Computed values

crystal & method & remark & bond dissociation enthalpy at 298 K [kJ/mol] \\
\hline
gas-phase reaction SiMe3(OAc) → SiMe3 + OAc & CCSD(T)//PBE0-D3(BJ) & not checked against measurements; the program warned about an electronic state & 517.0 \\